DFT results

GaAsO4 (I-4) by r2SCAN -> heat of formation -1.64 eV atom⁻¹; vs measured: GaAsO4 (P3121): formation enthalpy -240.6 kcal/mol (298 K)
Sr-Co-Ni compound SrCoNi2 (#166) by r2SCAN (remark: metallic, and in good metals electrons carry most of the heat) -> bulk-to-shear modulus ratio 2.16, longitudinal wave velocity 4.47 km/s, shear-wave speed cs 2.39 km/s, average acoustic velocity 2.67 km/s, Debye temperature θD 300 K, κph,min 0.73 W m⁻¹ K⁻¹